Task: estimate the r2SCAN result for vacancy-mediated Ge diffusion on the Si sublattice in CaF2-type nickel disilicide (path: the lowest for long-range travel) (remark: not checked against measurements).
Answer: ΔP_min, lowest principal value of the transition-state elastic dipole tensor less the orientational average of the ground-state one (P > 0 for expansion) 1.7 eV, middle principal value of the elastic dipole difference between the transition state and the orientational average of the ground state, positive for expansion 2.5 eV and largest principal value of the saddle-point elastic dipole tensor relative to the orientationally averaged ground-state dipole tensor (positive for lattice expansion) 4.9 eV

Task: estimate the r2SCAN result for vacancy-mediated S diffusion on the N sublattice in gallium nitride (path: the lowest for long-range travel within one plane, charge +2) (remark: the pair may not be bound; a rival form or path lies close; not checked against measurements).
Answer: ΔP_min, lowest principal value of the transition-state elastic dipole tensor less the orientational average of the ground-state one (P > 0 for expansion) -4.0 eV, middle principal value of the elastic dipole difference between the transition state and the orientational average of the ground state, positive for expansion 0.1 eV and largest principal value of the saddle-point elastic dipole tensor relative to the orientationally averaged ground-state dipole tensor (positive for lattice expansion) 13.4 eV

Task: estimate the RPBE result for vacancy-mediated Zr diffusion on the Co sublattice in CaF2-type cobalt disilicide (path: the lowest for long-range travel) (remark: a rival form or path lies close; not checked against measurements).
Answer: ΔP_min, lowest principal value of the transition-state elastic dipole tensor less the orientational average of the ground-state one (P > 0 for expansion) -3.7 eV, middle principal value of the elastic dipole difference between the transition state and the orientational average of the ground state, positive for expansion 4.1 eV and largest principal value of the saddle-point elastic dipole tensor relative to the orientationally averaged ground-state dipole tensor (positive for lattice expansion) 6.9 eV

Task: estimate the HSE06 result for interstitial C (Cᵢ) diffusion in silicon (path: the lowest for long-range travel, charge 0) (remark: the same calculation in r2SCAN missed its lab check).
Answer: ΔP_min, lowest principal value of the transition-state elastic dipole tensor less the orientational average of the ground-state one (P > 0 for expansion) -13.2 eV, middle principal value of the elastic dipole difference between the transition state and the orientational average of the ground state, positive for expansion -0.3 eV and largest principal value of the saddle-point elastic dipole tensor relative to the orientationally averaged ground-state dipole tensor (positive for lattice expansion) 4.0 eV

Q: What does HSE06 give for interstitial Hf (Hfᵢ) diffusion in zinc oxide (path: the lowest for long-range travel within one plane, charge +4) (remark: not checked against measurements)?
A: The ΔP_min, lowest principal value of the transition-state elastic dipole tensor less the orientational average of the ground-state one (P > 0 for expansion) is -4.2 eV, the middle principal value of the elastic dipole difference between the transition state and the orientational average of the ground state, positive for expansion is 0.3 eV and the largest principal value of the saddle-point elastic dipole tensor relative to the orientationally averaged ground-state dipole tensor (positive for lattice expansion) is 6.5 eV.

Q: What does HSE06 give for interstitial N (Nᵢ) diffusion in rutile germania (path: the lowest for long-range travel, charge -1) (remark: not checked against measurements)?
A: The ΔP_min, lowest principal value of the transition-state elastic dipole tensor less the orientational average of the ground-state one (P > 0 for expansion) is -8.8 eV, the middle principal value of the elastic dipole difference between the transition state and the orientational average of the ground state, positive for expansion is -7.0 eV and the largest principal value of the saddle-point elastic dipole tensor relative to the orientationally averaged ground-state dipole tensor (positive for lattice expansion) is 10.6 eV.

Q: What does r2SCAN give for interstitial Ge (Geᵢ) diffusion in IGZO in P2/m (with its cations ordered, path: the lowest for long-range travel along one line, charge +2) (remark: a rival form or path lies close; not checked against measurements)?
A: The ΔP_min, lowest principal value of the transition-state elastic dipole tensor less the orientational average of the ground-state one (P > 0 for expansion) is -0.8 eV, the middle principal value of the elastic dipole difference between the transition state and the orientational average of the ground state, positive for expansion is 2.5 eV and the largest principal value of the saddle-point elastic dipole tensor relative to the orientationally averaged ground-state dipole tensor (positive for lattice expansion) is 6.7 eV.

Task: estimate the r2SCAN result for interstitial As (Asᵢ) diffusion in bixbyite indium(III) oxide (path: the lowest for long-range travel, charge +3) (remark: a rival form or path lies close; not checked against measurements).
Answer: ΔP_min, lowest principal value of the transition-state elastic dipole tensor less the orientational average of the ground-state one (P > 0 for expansion) -1.1 eV, middle principal value of the elastic dipole difference between the transition state and the orientational average of the ground state, positive for expansion 5.1 eV and largest principal value of the saddle-point elastic dipole tensor relative to the orientationally averaged ground-state dipole tensor (positive for lattice expansion) 8.6 eV

Q: What does HSE06 give for Mo migration by the interstitial mechanism in monoclinic HfO2 in P21/c (path: the lowest for long-range travel along one line, charge +2) (remark: a rival form or path lies close; the supercell may bias an open shell's anisotropy; not checked against measurements)?
A: The ΔP_min, lowest principal value of the transition-state elastic dipole tensor less the orientational average of the ground-state one (P > 0 for expansion) is -3.1 eV, the middle principal value of the elastic dipole difference between the transition state and the orientational average of the ground state, positive for expansion is 9.9 eV and the largest principal value of the saddle-point elastic dipole tensor relative to the orientationally averaged ground-state dipole tensor (positive for lattice expansion) is 32.5 eV.

Q: What does HSE06 give for interstitial Cl (Clᵢ) diffusion in bromellite (beryllium oxide) (path: the lowest for long-range travel, charge -1) (remark: a rival form or path lies close; not checked against measurements)?
A: The ΔP_min, lowest principal value of the transition-state elastic dipole tensor less the orientational average of the ground-state one (P > 0 for expansion) is -7.0 eV, the middle principal value of the elastic dipole difference between the transition state and the orientational average of the ground state, positive for expansion is -3.3 eV and the largest principal value of the saddle-point elastic dipole tensor relative to the orientationally averaged ground-state dipole tensor (positive for lattice expansion) is 14.3 eV.

Q: What does PBEsol give for interstitial Li (Liᵢ) diffusion in alpha-quartz silica in P3₂21 (path: the lowest for long-range travel along one line, charge +1) (remark: not checked against measurements)?
A: The ΔP_min, lowest principal value of the transition-state elastic dipole tensor less the orientational average of the ground-state one (P > 0 for expansion) is -1.0 eV, the middle principal value of the elastic dipole difference between the transition state and the orientational average of the ground state, positive for expansion is -0.7 eV and the largest principal value of the saddle-point elastic dipole tensor relative to the orientationally averaged ground-state dipole tensor (positive for lattice expansion) is 1.2 eV.

Task: estimate the PBEsol result for In migration by the interstitial mechanism in Cu2O in Pn-3m (path: the lowest for long-range travel, charge +1) (remark: a rival form or path lies close; not checked against measurements).
Answer: ΔP_min, lowest principal value of the transition-state elastic dipole tensor less the orientational average of the ground-state one (P > 0 for expansion) -10.1 eV, middle principal value of the elastic dipole difference between the transition state and the orientational average of the ground state, positive for expansion -9.8 eV and largest principal value of the saddle-point elastic dipole tensor relative to the orientationally averaged ground-state dipole tensor (positive for lattice expansion) -2.6 eV

Task: estimate the HSE06 result for interstitial Mn (Mnᵢ) diffusion in CuAu-type In₀.₅Ga₀.₅As (an ordered alloy, path: the lowest for long-range travel within one plane, charge +2) (remark: not checked against measurements).
Answer: ΔP_min, lowest principal value of the transition-state elastic dipole tensor less the orientational average of the ground-state one (P > 0 for expansion) -0.3 eV, middle principal value of the elastic dipole difference between the transition state and the orientational average of the ground state, positive for expansion 1.2 eV and largest principal value of the saddle-point elastic dipole tensor relative to the orientationally averaged ground-state dipole tensor (positive for lattice expansion) 2.8 eV

Task: estimate the r2SCAN result for interstitial Au (Auᵢ) diffusion in zinc-blende silicon carbide (path: the lowest for long-range travel, charge +1) (remark: not checked against measurements).
Answer: ΔP_min, lowest principal value of the transition-state elastic dipole tensor less the orientational average of the ground-state one (P > 0 for expansion) -9.7 eV, middle principal value of the elastic dipole difference between the transition state and the orientational average of the ground state, positive for expansion -4.2 eV and largest principal value of the saddle-point elastic dipole tensor relative to the orientationally averaged ground-state dipole tensor (positive for lattice expansion) 22.7 eV

Q: What does PBEsol give for interstitial K (Kᵢ) diffusion in germanium (path: the lowest for long-range travel, charge +1) (remark: the same calculation in r2SCAN missed its lab check)?
A: The ΔP_min, lowest principal value of the transition-state elastic dipole tensor less the orientational average of the ground-state one (P > 0 for expansion) is -9.1 eV, the middle principal value of the elastic dipole difference between the transition state and the orientational average of the ground state, positive for expansion is 7.4 eV and the largest principal value of the saddle-point elastic dipole tensor relative to the orientationally averaged ground-state dipole tensor (positive for lattice expansion) is 7.4 eV.

Task: estimate the HSE06 result for vacancy-mediated Cl diffusion on the O sublattice in corundum (aluminum oxide) (path: the lowest for long-range travel, charge +3) (remark: a rival form or path lies close; the pair may not be bound; not checked against measurements).
Answer: ΔP_min, lowest principal value of the transition-state elastic dipole tensor less the orientational average of the ground-state one (P > 0 for expansion) -5.1 eV, middle principal value of the elastic dipole difference between the transition state and the orientational average of the ground state, positive for expansion 13.1 eV and largest principal value of the saddle-point elastic dipole tensor relative to the orientationally averaged ground-state dipole tensor (positive for lattice expansion) 14.5 eV

Task: estimate the r2SCAN result for vacancy-mediated Al diffusion on the Ta sublattice in bcc tantalum (path: the lowest for long-range travel) (remark: a rival form or path lies close; the same calculation in PBEsol missed its lab check).
Answer: ΔP_min, lowest principal value of the transition-state elastic dipole tensor less the orientational average of the ground-state one (P > 0 for expansion) -2.9 eV, middle principal value of the elastic dipole difference between the transition state and the orientational average of the ground state, positive for expansion 1.9 eV and largest principal value of the saddle-point elastic dipole tensor relative to the orientationally averaged ground-state dipole tensor (positive for lattice expansion) 2.2 eV

Task: estimate the r2SCAN result for B migration by the vacancy mechanism in cubic Y2O3 in Ia-3 (path: the lowest for long-range travel, on Y's site, paired with a vacancy of Y, charge -3) (remark: a rival form or path lies close; not checked against measurements).
Answer: ΔP_min, lowest principal value of the transition-state elastic dipole tensor less the orientational average of the ground-state one (P > 0 for expansion) -11.8 eV, middle principal value of the elastic dipole difference between the transition state and the orientational average of the ground state, positive for expansion 2.9 eV and largest principal value of the saddle-point elastic dipole tensor relative to the orientationally averaged ground-state dipole tensor (positive for lattice expansion) 20.7 eV

Task: estimate the r2SCAN result for vacancy-mediated C diffusion on the O sublattice in cubic scandia (path: the lowest for long-range travel, charge 0) (remark: a rival form or path lies close; not checked against measurements).
Answer: ΔP_min, lowest principal value of the transition-state elastic dipole tensor less the orientational average of the ground-state one (P > 0 for expansion) 7.0 eV, middle principal value of the elastic dipole difference between the transition state and the orientational average of the ground state, positive for expansion 12.4 eV and largest principal value of the saddle-point elastic dipole tensor relative to the orientationally averaged ground-state dipole tensor (positive for lattice expansion) 20.7 eV

Q: What does RPBE give for interstitial N (Nᵢ) diffusion in aluminum (path: the lowest for long-range travel) (remark: the same calculation in PBEsol missed its lab check)?
A: The ΔP_min, lowest principal value of the transition-state elastic dipole tensor less the orientational average of the ground-state one (P > 0 for expansion) is -3.2 eV, the middle principal value of the elastic dipole difference between the transition state and the orientational average of the ground state, positive for expansion is 1.4 eV and the largest principal value of the saddle-point elastic dipole tensor relative to the orientationally averaged ground-state dipole tensor (positive for lattice expansion) is 1.5 eV.

Task: estimate the r2SCAN result for Na migration by the interstitial mechanism in β-Ga2O3 in C2/m (path: the lowest for long-range travel along one line, charge +1) (remark: not checked against measurements).
Answer: ΔP_min, lowest principal value of the transition-state elastic dipole tensor less the orientational average of the ground-state one (P > 0 for expansion) -5.1 eV, middle principal value of the elastic dipole difference between the transition state and the orientational average of the ground state, positive for expansion 1.2 eV and largest principal value of the saddle-point elastic dipole tensor relative to the orientationally averaged ground-state dipole tensor (positive for lattice expansion) 7.1 eV

Q: What does PBEsol give for interstitial C (Cᵢ) diffusion in β-silicon nitride (path: the lowest for long-range travel along one line, charge -2) (remark: not checked against measurements)?
A: The ΔP_min, lowest principal value of the transition-state elastic dipole tensor less the orientational average of the ground-state one (P > 0 for expansion) is -16.0 eV, the middle principal value of the elastic dipole difference between the transition state and the orientational average of the ground state, positive for expansion is -2.0 eV and the largest principal value of the saddle-point elastic dipole tensor relative to the orientationally averaged ground-state dipole tensor (positive for lattice expansion) is 10.6 eV.

Q: What does PBEsol give for Mn migration by the vacancy mechanism in θ-TaN in P-6m2 (path: the lowest for long-range travel within one plane, on Ta's site, paired with a vacancy of Ta) (remark: not checked against measurements)?
A: The ΔP_min, lowest principal value of the transition-state elastic dipole tensor less the orientational average of the ground-state one (P > 0 for expansion) is 0.1 eV, the middle principal value of the elastic dipole difference between the transition state and the orientational average of the ground state, positive for expansion is 2.4 eV and the largest principal value of the saddle-point elastic dipole tensor relative to the orientationally averaged ground-state dipole tensor (positive for lattice expansion) is 16.4 eV.

Q: What does r2SCAN give for interstitial Au (Auᵢ) diffusion in aluminum nitride (path: the lowest for long-range travel within one plane, charge +1) (remark: not checked against measurements)?
A: The ΔP_min, lowest principal value of the transition-state elastic dipole tensor less the orientational average of the ground-state one (P > 0 for expansion) is -0.3 eV, the middle principal value of the elastic dipole difference between the transition state and the orientational average of the ground state, positive for expansion is 2.9 eV and the largest principal value of the saddle-point elastic dipole tensor relative to the orientationally averaged ground-state dipole tensor (positive for lattice expansion) is 5.6 eV.